formula & space group & functional & imaginary part of the dielectric constant due to interband transitions at 0.5 eV & imaginary part of the dielectric constant due to interband transitions at 0.75 eV & imaginary part of the dielectric constant due to interband transitions at 1 eV & imaginary part of the dielectric constant due to interband transitions at 1.25 eV & imaginary part of the dielectric constant due to interband transitions at 1.5 eV & imaginary part of the dielectric constant due to interband transitions at 2 eV \\
\hline
La2IrZn3Ga4 & P-4m2 & r2SCAN & 61 & 39 & 35 & 27 & 27 & 19 \\
TaRhPd & Cmcm & r2SCAN & 31 & 32 & 22 & 21 & 22 & 26 \\